DFT results

When a Zn atom (bonded to 4 O; 2.88 Å from the defect) at interstitial H (charge +1; as a hydroxyl; nearest metals Zn at 2.3 Å, Zn at 2.4 Å, In at 2.7 Å, Zn at 2.9 Å and In at 2.9 Å) in non-crystalline In-Zn oxide of metal composition In:Zn = 2:1 is calculated with DFT-r2SCAN (remark: such values missed their lab check; a learned potential made the glass), the ⁶⁷Zn quadrupolar coupling constant C_Q is -21.6 MHz and the quadrupole asymmetry parameter η is 0.23. We ran HSE06 on r2SCAN geometries on an O atom (bonded to 2 In and 1 Ga; 3.00 Å from the defect) at interstitial H (charge -1; as H on metal; nearest metals In at 1.8 Å, In at 2.7 Å, Zn at 2.8 Å, Zn at 2.9 Å and Zn at 3.5 Å) in amorphous phase of In-Ga-Zn-O with 2:1:1 cation stoichiometry (remark: such values missed their lab check; a learned potential made the glass; usually not the lowest form at this charge) and found that its oxygen-17 quadrupolar coupling C_Q is 4.85 MHz. We ran ωB97M-V/C-PCM//B3LYP-D4 on the aqueous cleavage of the Ti-N bond of Ti(OOH)(OH)2-NHTi(OH)3 (a cluster model of titanium nitride in peroxide) by H2O2 (keeping its O-O bond) (with 3 extra explicit water molecules and 1 M etchant, route where the new group first attaches to the metal) (remark: this method missed its lab check; includes the metal's uptake of water; the metal may hold too few waters; forms with a further bridge, which can be much lower, were left out) and found that its G(product complex) − G(separated reactants) at 25 °C is -116.3 kJ mol⁻¹. When Si on In's site next to interstitial H in zinc-blende InP (space group F-43m) (charge +1, spin 1/2, about C3v symmetry, nucleus: P with 1 Si at 2.27 Å and 3 In at 2.60 to 2.64 Å, 4.43 Å from the atom with the most spin, mean of 3 alike) is calculated with DD-PBE0 on HSE06 geometries (remark: this charge is never the stable one), the Voronoi spin population of the atom is 0.038 electrons. We ran optB88-vdW//rev-vdW-DF2 on the reaction Al(acac)I* → Al(acac)* + I* on Al-terminated Ni2Al3(10-11) (acac: acetylacetonate) (remark: this method puts whole depositions too far uphill) and found that its reaction energy relative to isolated adsorbed species, without coadsorbate interactions is 0.10 eV. We ran DFT-HSE06 on C on N's site next to Ca on Al's site in wurtzite AlN (space group P63mc) (charge -1, spin 1/2, about C3v symmetry, nucleus: Al with 3 N at 1.89 to 1.90 Å and 1 C at 1.92 Å, 1.92 Å from the atom with the most spin, mean of 3 alike) and found that its e²qQ/h of ²⁷Al is -6.02 MHz, its η is 0.42, its Voronoi spin population of the atom is 0.008 electrons, its l = 0 projected spin population in the atom's PAW sphere is -0.004 electrons, its integrated p spin density inside the atomic PAW sphere is -0.004 electrons and its d-orbital spin population in the atom's PAW sphere is 0.006 electrons. When an O atom (bonded to 2 Ga and 1 Zn at 1.86 to 1.93 Å) in non-crystalline Ga-Zn oxide of metal composition Ga:Zn = 1:1 (defect-free, melt-quenched sample 7) is calculated with r2SCAN with semicore states (remark: such values missed their lab check; a learned potential made the glass), the oxygen-17 quadrupolar coupling C_Q is 4.94 MHz. We ran r2SCAN on HSE06 geometries on Al substituting for Si next to antisite N on the O sublattice in sinoite (Si2N2O) (charge 0, spin 1, about C1 symmetry, nucleus: Si with 4 N at 1.69 to 1.75 Å, 1.75 Å from the atom with the most spin) and found that its Voronoi spin population of the atom is -0.011 electrons. We ran r2SCAN-D4//ωB97X-D3(BJ) on gaseous SbO2 (name: antimony dioxide) (remark: not checked against measurements; this method's vertical and adiabatic electronic energies are in an impossible order, so at least one is poor) and found that its electron affinity E(optimized neutral) − E(optimized anion) is 3.38 eV and its vertical detachment energy (VDE) of the anion is 3.27 eV. When an O atom (bonded to 1 Ga and 3 Zn; 2.55 Å from the defect) (the higher in shift of 2 such) at an O vacancy with one H 2.4 Å away (charge -1; as H on metal; the missing O was bonded to 4 Zn; the metals nearest to the vacant site are Zn at 1.6 Å, Zn at 1.6 Å, Zn at 1.8 Å, Zn at 2.3 Å and Zn at 3.2 Å) in non-crystalline Ga-Zn oxide of metal composition Ga:Zn = 1:5 is calculated with DFT-r2SCAN (remark: not checked against measurements; a learned potential made the glass; the structure isn't a minimum in HSE06; it may ionize in a larger cell; metals trap two of the electrons, and in HSE06 such forms are almost never as stable as charge +1; without the cell's charged background, about 0.2 eV higher per unit of positive charge; with the core hole its sign may differ), the O 1s binding energy shift without final-state effects, relative to the O average in the defect-free film is 0.04 eV and the O 1s binding energy shift in the initial-state approximation, relative to the same atom without the defect is -0.23 eV. We ran DD-r2SCAN on Sb substituting for Y in cubic Y2O3 (Y sublattice position coordinated by 6 O atoms, mean separation 2.28 Å, total spin magnetization 0 μB (charge state 0), 1 μB (charge state -1), metastable state of the -1 defect) (remark: one charge is never the lowest (negative U)) and found that its (-1/0) defect level above the top of the valence band is 5.59 eV and its (-1/0) defect level below the bottom of the conduction band is 1.23 eV. We ran LDA + Kubo-Greenwood on PBEsol geometries on a random distribution of Ta on the Sc sublattice of ScAl3 (space group #221) (2.9 defects per 100 lattice sites, i.e. 12% of the Sc sublattice, static lattice, directionally averaged) (remark: the extrapolation to zero broadening is over 20% unsure) and found that its residual (zero-temperature) resistivity is 13.6 μΩ cm and its specific residual resistivity of the defects ρ0/c is 4.7 μΩ cm per % of sites. When the reaction Ti* + 2 GaCl3(g) → [2 Ga in Ti's place, with 2 Cl adsorbed]* + TiCl4(g) at a top Ti atom (originally bonded to 5 O) on bare (110) surface of rutile TiO2 (surface area of 1.15 nm² per cell) is calculated with ωB97M-V//r2SCAN+rVV10 (remark: not checked against measurements; sensitive to the slab's thickness; the new atom lies far from the old one's site), the reaction energy of the conversion is -1.06 eV. We ran r2SCAN+rVV10//rev-vdW-DF2 on Zr(cyclo[C(CH2)CHCHCHCH]) adsorbed on Al-terminated D023-ZrAl3(110) (remark: the same calculation in rev-vdW-DF2 missed its lab check) and found that its formation energy E_f with respect to solid zirconium and gaseous CH4 and H2 is 5.06 eV. We ran DFT-r2SCAN on a metal with a share of the trapped electrons at an O vacancy (charge 0) in In2O3 with an amorphous structure (remark: such values missed their lab check, which had only other elements; a learned potential made the glass; most sites may ionize in a larger cell; some sites aren't minima in HSE06; some sites include a lasting rearrangement of the glass) and found that its mean abs(C_Q) of ¹¹⁵In bonded to 5 O (11 sites) is 170 MHz. When a single Ge vacancy in the near-interface region of GeO2 on (001)-oriented Ge (Ge side of interface 1, 3.5 Å in, site bound to 4 Ge) is calculated with DFT-r2SCAN (remark: one site in one model; a nearby site is lower; a lower state of another sort isn't counted; not converged with the cell's size; the same calculation in HSE06 missed its lab check), the Hubbard U of the defect level, U_eff, with q = 0 as the middle charge state is 0.24 eV, the Hubbard U of the defect level, U_eff, with q = -1 as the middle charge state is 0.30 eV and the Hubbard U of the defect level, U_eff, with q = -2 as the middle charge state is 0.51 eV.